First-principles data

We ran r²SCAN on an In atom (bonded to 6 O; 2.84 Å from the defect) at interstitial H (charge +1; as a hydroxyl; nearest metals In at 2.4 Å, In at 2.6 Å, In at 2.7 Å, In at 2.8 Å and In at 3.1 Å) in amorphous 10:1:1 indium-gallium-zinc oxide (remark: such values missed their lab check, which had only other elements; a learned potential made the glass) and found that its ¹¹⁵In quadrupolar coupling constant C_Q is 166 MHz and its η (EFG) is 0.46.

When an In atom (bonded to 5 O; 2.86 Å from the defect) at an O vacancy holding one H (charge +1; as H on metal; the missing O was bonded to 2 In, 1 Ga and 1 Zn; nearest metals Ga at 2.1 Å, In at 2.2 Å, Zn at 2.3 Å, In at 2.9 Å and Ga at 3.5 Å) in amorphous In-Ga-Zn oxide (In:Ga:Zn = 2:3:1) is calculated with HSE06 on r2SCAN geometries (remark: such values missed their lab check, which had only other elements; a learned potential made the glass), the ¹¹⁵In quadrupolar coupling constant C_Q is 204 MHz.

When an In atom (bonded to 6 O; 3.98 Å from the defect) at an O vacancy with one H 4.4 Å away (charge +1; as H on metal; the missing O was bonded to 1 In and 2 Ga; the metals nearest to the vacant site are Ga at 2.1 Å, Ga at 2.5 Å, In at 2.7 Å, In at 3.1 Å and Ga at 3.2 Å) in In-Ga-O in the amorphous phase (In:Ga at. ratio 2:1) is calculated with LAK on r2SCAN geometries (remark: such values missed their lab check, which had only other elements; a learned potential made the glass), the ¹¹⁵In quadrupolar coupling constant C_Q is 122 MHz.

When an In atom (with a share of the trapped electrons; neighbours O at 2.22, 2.27, 2.29 and 2.58 Å; H at 2.02 Å; nearest metal Zn at 2.79 Å; 1.53 Å from the defect) at an O vacancy with one H 2.3 Å away (charge -1; as H on metal; the missing O was bonded to 1 In and 3 Zn; the metals nearest to the vacant site are In at 1.5 Å, Zn at 1.7 Å, Zn at 1.9 Å, Zn at 2.4 Å and Zn at 3.4 Å) in In-Zn-O in the amorphous phase (In:Zn at. ratio 1:1) is calculated with LAK on r2SCAN geometries (remark: such values missed their lab check, which had only other elements; a learned potential made the glass; it may ionize in a larger cell; metals trap two of the electrons, and in HSE06 such forms are almost never as stable as charge +1), the ¹¹⁵In quadrupolar coupling constant C_Q is 208 MHz and the η (EFG) is 0.65.

We ran LAK on r2SCAN geometries on an In atom (bonded to 5 O at 2.05 to 2.25 Å) in In-Zn-O in the amorphous phase (In:Zn at. ratio 2:1) (non-defective cell, melt-quench realization 6) (remark: such values missed their lab check, which had only other elements; a learned potential made the glass) and found that its ¹¹⁵In quadrupolar coupling constant C_Q is -197 MHz.

When an In atom (bonded to 6 O; 2.62 Å from the defect) at interstitial H (charge -1; as a hydroxyl; nearest metals Zn at 2.4 Å, Zn at 2.4 Å, In at 2.6 Å, In at 2.7 Å and Ga at 3.1 Å) in amorphous 5:1:6 indium-gallium-zinc oxide is calculated with LAK on r2SCAN geometries (remark: such values missed their lab check, which had only other elements; a learned potential made the glass; it may ionize in a larger cell; metals trap two of the electrons, and in HSE06 such forms are almost never as stable as charge +1), the ¹¹⁵In quadrupolar coupling constant C_Q is -215 MHz.

When an In atom (bonded to 6 O; 2.89 Å from the defect) at interstitial H (charge +1; as a hydroxyl; nearest metals In at 2.6 Å, In at 2.8 Å, In at 2.9 Å, In at 2.9 Å and In at 3.1 Å) in In-Zn-O in the amorphous phase (In:Zn at. ratio 5:1) is calculated with r²SCAN (remark: such values missed their lab check, which had only other elements; a learned potential made the glass), the ¹¹⁵In quadrupolar coupling constant C_Q is 206 MHz and the η (EFG) is 0.81.

When an In atom (bonded to 6 O; to 5 O without the defect; 3.77 Å from the defect) at an O vacancy holding one H (charge -1; as H on metal; the missing O was bonded to 2 In and 2 Zn; nearest metals Zn at 1.7 Å, In at 2.2 Å, Zn at 2.3 Å, In at 2.6 Å and Zn at 3.7 Å) in amorphous 3:1:1 indium-gallium-zinc oxide is calculated with LAK on r2SCAN geometries (remark: such values missed their lab check, which had only other elements; a learned potential made the glass; it may ionize in a larger cell; metals trap two of the electrons, and in HSE06 such forms are almost never as stable as charge +1), the ¹¹⁵In quadrupolar coupling constant C_Q is 243 MHz.

When an In atom (bonded to 4 O at 2.03 to 2.11 Å) in In2O3 (amorphous) (non-defective cell, melt-quench realization 7) is calculated with r2SCAN with semicore states (remark: such values missed their lab check, which had only other elements; a learned potential made the glass), the ¹¹⁵In quadrupolar coupling constant C_Q is -305 MHz.

We ran r²SCAN on an In atom (with a share of the trapped electrons; neighbours O at 2.10, 2.16, 2.25 and 2.35 Å; nearest metal In at 2.94 Å; 1.9 Å from the defect) at an O vacancy with one H 2.4 Å away (charge -1; as H on metal; the missing O was bonded to 1 In, 1 Ga and 2 Zn; the metals nearest to the vacant site are In at 1.7 Å, In at 1.9 Å, Ga at 2.5 Å, In at 2.5 Å and In at 3.4 Å) in amorphous 3:2:1 indium-gallium-zinc oxide (remark: such values missed their lab check, which had only other elements; a learned potential made the glass; it may ionize in a larger cell; metals trap two of the electrons, and in HSE06 such forms are almost never as stable as charge +1; the sign means little, as η is near 1) and found that its ¹¹⁵In quadrupolar coupling constant C_Q is -215 MHz and its η (EFG) is 0.90.

When an In atom (bonded to 6 O; 3.47 Å from the defect) at an O vacancy holding one H (charge -1; as H on metal; the missing O was bonded to 2 In and 1 Ga; nearest metals Ga at 1.9 Å, In at 2.3 Å, In at 2.5 Å, In at 3.6 Å and Ga at 3.7 Å) in In-Ga-O in the amorphous phase (In:Ga at. ratio 1:1) is calculated with r²SCAN (remark: such values missed their lab check, which had only other elements; a learned potential made the glass; it may ionize in a larger cell; metals trap two of the electrons, and in HSE06 such forms are almost never as stable as charge +1), the ¹¹⁵In quadrupolar coupling constant C_Q is 189 MHz and the η (EFG) is 0.64.

We ran r2SCAN with semicore states on an In atom (bonded to 6 O at 2.01 to 2.37 Å) in In-Ga-O in the amorphous phase (In:Ga at. ratio 3:1) (non-defective cell, melt-quench realization 6) (remark: such values missed their lab check, which had only other elements; a learned potential made the glass) and found that its ¹¹⁵In quadrupolar coupling constant C_Q is -253 MHz.

We ran LAK on r2SCAN geometries on an In atom (with a share of the trapped electrons; neighbours O at 2.17, 2.19, 2.23, 2.38 and 2.50 Å; nearest metal In at 2.86 Å; 1.93 Å from the defect) at an O vacancy holding one H (charge -1; as H on metal; the missing O was bonded to 2 In and 1 Zn; nearest metals In at 1.8 Å, In at 1.9 Å, Zn at 2.2 Å, Ga at 3.3 Å and Zn at 3.5 Å) in amorphous InGaZnO4 (cooled at 3 K/ps) (remark: such values missed their lab check, which had only other elements; a learned potential made the glass; it may ionize in a larger cell; metals trap two of the electrons, and in HSE06 such forms are almost never as stable as charge +1) and found that its ¹¹⁵In quadrupolar coupling constant C_Q is -224 MHz and its η (EFG) is 0.44.

When an In atom (bonded to 6 O at 2.10 to 2.58 Å) in amorphous In-Ga-Zn oxide (In:Ga:Zn = 4:1:1) (defect-free, quenched sample 6) is calculated with LAK on r2SCAN geometries (remark: such values missed their lab check, which had only other elements; a learned potential made the glass), the ¹¹⁵In quadrupolar coupling constant C_Q is 256 MHz.

We ran r²SCAN on an In atom (neighbours O at 2.09, 2.13, 2.22, 2.26 and 2.33 Å; H at 1.92 Å; nearest metal Zn at 2.92 Å; 1.92 Å from the defect) at interstitial H (charge -1; as H on metal; nearest metals In at 1.9 Å, In at 2.0 Å, In at 3.0 Å, Zn at 3.5 Å and Zn at 3.6 Å) in amorphous 2:1:3 indium-gallium-zinc oxide (remark: such values missed their lab check, which had only other elements; a learned potential made the glass; usually not the lowest form at this charge; includes a lasting rearrangement of the glass) and found that its ¹¹⁵In quadrupolar coupling constant C_Q is 121 MHz and its η (EFG) is 0.82.

We ran HSE06 on r2SCAN geometries on an In atom (bonded to 5 O and 1 H; to 6 O without the defect; 2.31 Å from the defect) at an O vacancy holding one H (charge +1; as H on metal; the missing O was bonded to 3 In and 1 Ga; nearest metals Ga at 1.9 Å, In at 2.1 Å, In at 2.3 Å, In at 2.7 Å and In at 3.6 Å) in In-Ga-O in the amorphous phase (In:Ga at. ratio 1:2) (remark: such values missed their lab check, which had only other elements; a learned potential made the glass) and found that its ¹¹⁵In quadrupolar coupling constant C_Q is 337 MHz.